DFT results

Q: What does r²SCAN with HSE06's shift give for a-GeSiTe (atomic ratio Ge:Si:Te = 32:16:52) (remark: a learned potential made the glass; this method failed a lab check: Tauc gap, between like materials)?
A: The theoretical Tauc optical gap is 0.613 eV.

Q: What does r²SCAN with HSE06's shift give for a-Ti19.2La17O63.8 (remark: a learned potential made the glass)?
A: The theoretical Tauc optical gap is 4.40 eV and the n at 633 nm is 2.174.

Q: What does r²SCAN with HSE06's shift give for a-Si–B–Ca–Mg–O–N (20.5 at.% Si, 12.3 at.% B, 4.1 at.% Ca, 4.1 at.% Mg, 41.2 at.% O and 17.7 at.% N) (remark: a learned potential made the glass)?
A: The theoretical Tauc optical gap is 5.46 eV and the n at 633 nm is 1.651.

Task: estimate the r²SCAN with HSE06's shift result for a-Ti10.1W7.8Ta6.9Nb4O71.1 (remark: a learned potential made the glass).
Answer: theoretical Tauc optical gap 3.99 eV and n at 633 nm 2.127

Q: What does r²SCAN with HSE06's shift give for a-Al–B–O–N (22.3 at.% Al, 19 at.% B, 52.3 at.% O and 6.5 at.% N) (remark: a learned potential made the glass)?
A: The theoretical Tauc optical gap is 5.69 eV and the n at 633 nm is 1.647.

Q: What does r²SCAN with HSE06's shift give for a-Zr–La–O–N (28.3 at.% Zr, 7.5 at.% La, 57.2 at.% O and 7.1 at.% N) (remark: a learned potential made the glass)?
A: The theoretical Tauc optical gap is 4.15 eV and the n at 633 nm is 2.238.

Task: estimate the r²SCAN with HSE06's shift result for a-Si13.7Ge9B5.3P5.3O66.7 (remark: a learned potential made the glass).
Answer: theoretical Tauc optical gap 5.34 eV and n at 633 nm 1.530

Q: What does r²SCAN with HSE06's shift give for a-Hf19.9Ti11.6Sr2.7O65.8 (remark: a learned potential made the glass)?
A: The theoretical Tauc optical gap is 4.43 eV and the n at 633 nm is 2.153.

Q: What does r²SCAN with HSE06's shift give for amorphous Zr85Ta9Si6 oxide (remark: a learned potential made the glass)?
A: The theoretical Tauc optical gap is 5.01 eV and the n at 633 nm is 2.171.

Task: estimate the r²SCAN with HSE06's shift result for a-GeSbSe (atomic ratio Ge:Sb:Se = 25:9:66) (remark: a learned potential made the glass; this method failed a lab check: Tauc gap, between like materials).
Answer: theoretical Tauc optical gap 1.79 eV

Q: What does r²SCAN with HSE06's shift give for a-Hf22.9Si6.7Sr5.6O64.8 (remark: a learned potential made the glass)?
A: The theoretical Tauc optical gap is 5.58 eV and the n at 633 nm is 1.910.

Q: What does r²SCAN with HSE06's shift give for a-Si19.2Ge9.1P4.2O67.4 (remark: a learned potential made the glass)?
A: The theoretical Tauc optical gap is 6.00 eV and the n at 633 nm is 1.508.

Q: What does r²SCAN with HSE06's shift give for a-Si–Al–O–N (36.2 at.% Si, 2.7 at.% Al, 29.9 at.% O and 31.1 at.% N) (remark: a learned potential made the glass)?
A: The theoretical Tauc optical gap is 5.17 eV and the n at 633 nm is 1.718.

Q: What does r²SCAN with HSE06's shift give for a-Zr–Hf–O–N (33.1 at.% Zr, 3.3 at.% Hf, 45.2 at.% O and 18.4 at.% N) (remark: a learned potential made the glass)?
A: The theoretical Tauc optical gap is 3.42 eV and the n at 633 nm is 2.415.

Q: What does r²SCAN with HSE06's shift give for a-AsSbSeS (atomic ratio As:Sb:Se:S = 37:29:28:6) (remark: a learned potential made the glass; this method failed a lab check: Tauc gap, between like materials)?
A: The theoretical Tauc optical gap is 0.867 eV.

Q: What does r²SCAN with HSE06's shift give for a-GePSeS (atomic ratio Ge:P:Se:S = 39:12:27:22) (remark: a learned potential made the glass; this method failed a lab check: Tauc gap, between like materials)?
A: The theoretical Tauc optical gap is 1.05 eV.

Q: What does r²SCAN with HSE06's shift give for a-GeAsTeS (atomic ratio Ge:As:Te:S = 40:10:43:7) (remark: a learned potential made the glass; this method failed a lab check: Tauc gap, between like materials)?
A: The theoretical Tauc optical gap is 0.566 eV.

Task: estimate the r²SCAN with HSE06's shift result for amorphous Ge32Sb12In5Se51 (remark: a learned potential made the glass; this method failed a lab check: Tauc gap, between like materials).
Answer: theoretical Tauc optical gap 0.919 eV

Q: What does r²SCAN with HSE06's shift give for a-Hf19.2Sc17O63.8 (remark: a learned potential made the glass)?
A: The theoretical Tauc optical gap is 5.43 eV and the n at 633 nm is 2.086.

Q: What does r²SCAN with HSE06's shift give for a-Hf25.3Al5.4Nb3O66.3 (remark: a learned potential made the glass)?
A: The theoretical Tauc optical gap is 4.56 eV and the n at 633 nm is 2.040.

Task: estimate the r²SCAN with HSE06's shift result for a-Al–Y–Hf–O–N (23.8 at.% Al, 13.8 at.% Y, 4.2 at.% Hf, 45.5 at.% O and 12.8 at.% N) (remark: a learned potential made the glass).
Answer: theoretical Tauc optical gap 4.33 eV and n at 633 nm 1.971

Q: What does r²SCAN with HSE06's shift give for a-Zr19.5Hf5.9La5.9Y3.5O65.1 (remark: a learned potential made the glass)?
A: The theoretical Tauc optical gap is 5.17 eV and the n at 633 nm is 2.129.

Q: What does r²SCAN with HSE06's shift give for a-Si32.3Na2.1O65.6 (remark: a learned potential made the glass)?
A: The theoretical Tauc optical gap is 7.68 eV and the n at 633 nm is 1.471.

Q: What does r²SCAN with HSE06's shift give for a-Nb13.7Hf13.4Ta3.4O69.5 (remark: a learned potential made the glass)?
A: The theoretical Tauc optical gap is 4.38 eV and the n at 633 nm is 2.164.

Task: estimate the r²SCAN with HSE06's shift result for a-GeTeS (atomic ratio Ge:Te:S = 26:49:25) (remark: a learned potential made the glass; this method failed a lab check: Tauc gap, between like materials).
Answer: theoretical Tauc optical gap 0.847 eV

Q: What does r²SCAN with HSE06's shift give for a-Ti17Hf12.6Al4.4O65.9 (remark: a learned potential made the glass)?
A: The theoretical Tauc optical gap is 4.21 eV and the n at 633 nm is 2.207.

Task: estimate the r²SCAN with HSE06's shift result for a-Si18.6Al11Mg8.3O62 (remark: a learned potential made the glass).
Answer: theoretical Tauc optical gap 6.13 eV and n at 633 nm 1.558

Q: What does r²SCAN with HSE06's shift give for a-Zr25.5La9.4O65.1 (remark: a learned potential made the glass)?
A: The theoretical Tauc optical gap is 5.12 eV and the n at 633 nm is 2.143.

Task: estimate the r²SCAN with HSE06's shift result for a-Hf–Al–O–N (20.2 at.% Hf, 17.2 at.% Al, 55.8 at.% O and 6.9 at.% N) (remark: a learned potential made the glass).
Answer: theoretical Tauc optical gap 4.53 eV and n at 633 nm 1.996

Q: What does r²SCAN with HSE06's shift give for a-Hf18Ti15.3O66.7 (remark: a learned potential made the glass)?
A: The theoretical Tauc optical gap is 4.25 eV and the n at 633 nm is 2.229.

Q: What does r²SCAN with HSE06's shift give for a-Ba14.2W1.9Te21.3O62.5 (remark: a learned potential made the glass)?
A: The theoretical Tauc optical gap is 3.84 eV and the n at 633 nm is 1.914.

Q: What does r²SCAN with HSE06's shift give for amorphous Zr65Hf35 oxynitride with 30% N (remark: a learned potential made the glass)?
A: The theoretical Tauc optical gap is 3.47 eV and the n at 633 nm is 2.440.